First-principles data

BaSr$_2$CaSe$_4$ in P2/m
functional: DFT-HSE06
d$_{min}$(Sr–first shell): 3.091 Å
longest Sr bond length in the first coordination shell: 3.201 Å

SrH$_2$PbO$_2$BrCl in Cm
functional: DFT-r2SCAN
d$_{min}$(Sr–first shell): 2.486 Å
longest Sr bond length in the first coordination shell: 2.560 Å